Compound & Case & Theory & Remark & Result \\
\hline
gas-phase reaction Si(CH3)3(NHSi(CH3)3) + C6H5OH → Si(CH3)3(OC6H5) + Si(CH3)3(NH2) & second reactant: a molecular model of a phenolic hydroxyl; surface modeled: an oxidised carbon mask, or a resist & ωB97M-V//ωB97X-D3(BJ) & not checked against measurements & ΔH_rxn at 298 K -34.9 kJ/mol; ΔGr at 1 bar and 100 °C -37.4 kJ/mol; ΔGr at 1 bar and 200 °C -37.9 kJ/mol; ΔGr at 1 bar and 300 °C -38.3 kJ/mol; ΔGr at 1 bar and 400 °C -38.7 kJ/mol \\
the gas-phase protolysis Co(acac)2 + HCOOH → Co(HCOO)(acac) + Hacac & Hacac: acetylacetone (enol), acac: acetylacetonate & PW6B95-D3(BJ)//ωB97X-D3(BJ) & the same calculation in ωB97M-V missed its lab check on transition metals' reaction enthalpies & ΔH_rxn at 298 K 36.1 kJ/mol \\
the gas-phase protolysis NbF5 + HCOOH → Nb(HCOO)F4 + HF & - & r²SCAN-D4//ωB97X-D3(BJ) & the same calculation in ωB97M-V missed its lab check on transition metals' reaction enthalpies & ΔH_rxn at 298 K 12.7 kJ/mol \\
gas-phase reaction Y(iPr-fmd)3 + HF → YF(iPr-fmd)2 + HiPr-fmd & iPr-fmd: N,N'-diisopropylformamidinato & ωB97M(2)//PBE0-D3(BJ) & not checked against measurements & enthalpy of reaction at 298 K -16.2 kJ/mol \\
gas-phase reaction MoOF4 + Si(OH)(NH2)3 → MoO(OSi(NH2)3)F3 + HF & second reactant: a molecular model of a silanol on nitride; surface modeled: silicon nitride & ωB97M-V//ωB97X-D3(BJ) (ωB97X-V for some structures) & not checked against measurements; the new group bends back onto the metal, which a surface may not allow & ΔH_rxn at 298 K -43.1 kJ/mol; ΔGr at 1 bar and 100 °C -27.7 kJ/mol; ΔGr at 1 bar and 200 °C -23.3 kJ/mol; ΔGr at 1 bar and 300 °C -18.9 kJ/mol; ΔGr at 1 bar and 400 °C -14.5 kJ/mol \\
gas-phase oxidative-addition pathway from Rh(CH2CHCH2)(CO) + H2O to RhH(CH2CHCH2)(OH)(CO) & - & ωB97M-V//ωB97X-D3(BJ) & this method missed its lab check on transition metals' reaction enthalpies & ΔH_rxn at 298 K 12.7 kJ/mol; ΔGr at 1 bar and 100 °C 68.7 kJ/mol; ΔGr at 1 bar and 200 °C 83.6 kJ/mol; ΔGr at 1 bar and 300 °C 98.4 kJ/mol; ΔGr at 1 bar and 400 °C 112.8 kJ/mol \\
gas-phase reaction CH2CHCHCHCCH → CH2CHCCCCH + H2 & - & ωB97M-V//PBE0-D3(BJ) & not checked against measurements & enthalpy of reaction at 298 K 180.1 kJ/mol \\
gas-phase reaction SiF3CH3 → SiF3CH2 + H & - & ωB97M-V//PBE0-D3(BJ) & not checked against measurements & enthalpy of reaction at 298 K 432.6 kJ/mol \\
gas-phase reaction CH2CCHC(CH2)OH → CH2CCCCH2 + H2O & - & PBE0-D3(BJ) & not checked against measurements & enthalpy of reaction at 298 K 144.3 kJ/mol; ΔS_rxn (298 K, 1 bar) 152 J/(mol K) \\
gas-phase reaction AlFI2 → AlI2 + F & - & r²SCAN-D4//PBE0-D3(BJ) & not checked against measurements & enthalpy of reaction at 298 K 610.5 kJ/mol \\
gas-phase reaction CH3CHO → CH3CO + H & - & ωB97M-V//PBE0-D3(BJ) in PySCF & not checked against measurements & enthalpy of reaction at 298 K 371.7 kJ/mol \\
homogeneous gas-phase silylation step B(CH3)3 + Si2H6 → CH3B(CH3)SiH3 + SiH3CH3 & - & PW6B95-D3(BJ)//ωB97X-D3(BJ) & not checked against measurements & ΔH_rxn at 298 K 31.4 kJ/mol \\
gas-phase reaction AlH2F → AlH + HF & - & ωB97M-V//PBE0-D3(BJ) & this method missed its lab check & enthalpy of reaction at 298 K 294.7 kJ/mol \\
gas-phase ligand exchange SiH2I2 + SiH2Cl2 → SiH2ClI + SiH2ClI & - & ωB97M-V//ωB97X-D3(BJ) & not checked against measurements & ΔH_rxn at 298 K 3.3 kJ/mol; ΔGr at 1 bar and 100 °C -1.7 kJ/mol; ΔGr at 1 bar and 200 °C -3.1 kJ/mol; ΔGr at 1 bar and 300 °C -4.6 kJ/mol; ΔGr at 1 bar and 400 °C -6.1 kJ/mol \\
gas-phase reaction GaCl2(NHMe) → GaHCl2 + HN=CH2 & - & CCSD(T)//PBE0-D3(BJ) & not checked against measurements & enthalpy of reaction at 298 K 142.6 kJ/mol \\
gas-phase ligand exchange Nb((CH3)3CN)(N(CH3)2)3 + Al(CH3)3 → Nb((CH3)3CN)(N(CH3)2)2(CH3) + Al(N(CH3)2)(CH3)2 & - & PBE0-D3(BJ)//ωB97X-D3(BJ) & not checked against measurements & ΔH_rxn at 298 K 0.8 kJ/mol \\
the gas-phase reaction V(NHtBu)4 → V(NH2)(NHtBu)3 + Me2C=CH2 & - & PBE0-D3(BJ) & not checked against measurements & enthalpy of reaction at 298 K 81.3 kJ/mol; ΔS_rxn at 298 K and 1 bar 196 J/(mol K) \\
gas-phase reaction TaI5 + HF → TaFI4 + HI & - & ωB97M-V//PBE0-D3(BJ) & - & enthalpy of reaction at 298 K -49.2 kJ/mol; Gibbs free energy of reaction at 298 K and 1 bar -54 kJ/mol; Gibbs free energy of reaction at 500 K and 1 bar -58 kJ/mol; Gibbs free energy of reaction at 700 K and 1 bar -63 kJ/mol \\
gas-phase reaction AsMe3 + H2O → AsMe2(OH) + CH4 & - & ωB97M-V//PBE0-D3(BJ) & not checked against measurements & enthalpy of reaction at 298 K -27.1 kJ/mol; Gibbs free energy of reaction at 298 K and 1 bar -28 kJ/mol; Gibbs free energy of reaction at 500 K and 1 bar -28 kJ/mol; Gibbs free energy of reaction at 700 K and 1 bar -29 kJ/mol \\
the gas-phase ligand exchange Ga(CH3)3 + AlH3 → GaH(CH3)2 + AlH2(CH3) & - & PBE0-D3(BJ)//ωB97X-D3(BJ) & not checked against measurements & ΔH_rxn at 298 K -13.0 kJ/mol \\
gas-phase reaction SiF(CH3)3 → SiF(CH2)(CH3) + CH4 & - & ωB97M(2)//PBE0-D3(BJ) & not checked against measurements & enthalpy of reaction at 298 K 238.2 kJ/mol \\
the gas-phase reaction CH3C(CH3)2CH3 → CH3C(CH3)CH3 + CH3 & - & r²SCAN+rVV10//PBE0-D3(BJ) & - & enthalpy of reaction at 298 K 323.2 kJ/mol \\
gas-phase reaction Ru(cyclo[CHCHCHCHN])(EtCp) + Si(OH)(NH2)3 → Ru(cyclo[CHCHCHCHN])(OSi(NH2)3) + EtCpH & second reactant: a molecular model of a silanol on nitride; surface modeled: silicon nitride; EtCpH: 1-ethylcyclopentadiene & r²SCAN-D4//ωB97X-D3(BJ) & not checked against measurements; the new group bends back onto the metal, which a surface may not allow & ΔH_rxn at 298 K 188.6 kJ/mol \\
gas-phase reaction SiH3Cl → SiH3 + Cl & - & ωB97M(2)//PBE0-D3(BJ) & not checked against measurements & enthalpy of reaction at 298 K 455.4 kJ/mol \\